Simulation summary

crystal  space group  system  functional  remark  result
Sc10Ge3As3  P-62m  neutral Ge-on-As antisite, 32-atom cell, from the pure elements  vdW-DF2  doubtful: it includes the strain energy of another functional's geometry  formation energy 0.64 eV
Hf2RuSi2  C2/m  -  r²SCAN  -  shortest distance between two atoms 2.324 Å
Ga4Al3P3Sb4  Cm  Te substituting for P (site 1 of 3), 1 in 9  HSE  -  computed gap between filled and empty levels 0.000 eV
PtCuAl  P-3m1  Ni substituting for Pt, 1 in 12  MACE-MPA-0 (machine-learned potential)  -  substitution energy 0.81 eV
Cd2SPo(110) slab  #122  thickness t = 8.9 Å  HSEsol  -  electron affinity 4.03 eV
HfRuSi(100) slab  #62  thickness t = 12.7 Å  r²SCAN  -  density of states within about 0.2 eV of the Fermi level 0.608 states/eV per atom
CdZn2S2Te  #44  P on the Te site (P_Te), 1 out of 5  MS-B86bl  -  net spin moment of the cell 1 μB; largest spin moment on one atom 0.212 μB
La2Ir4CuP3  #115  Lu on the La site (Lu_La), 1 out of 6  r²SCAN+D3(BJ)-ATM  doubtful: it includes the strain energy of another functional's geometry  substitution energy 0.35 eV
RhFeNi2O6  #146  -  r²SCAN+rVV10  -  largest spin moment on one atom 3.868 μB
TiNbNi(010) slab  #46  thickness t = 12.1 Å  r²SCAN+rVV10  -  computed band gap 0.00 eV
Ba2ZnO3  C2/c  Y substituting for Ba (site 1 of 2), 1 in 8  r²SCAN+D3(BJ)  doubtful: it includes the strain energy of another functional's geometry  substitution energy 0.37 eV
SnS2  #141  As on the Sn site (As_Sn), 1 out of 8  HSE  -  computed gap between filled and empty levels 0.000 eV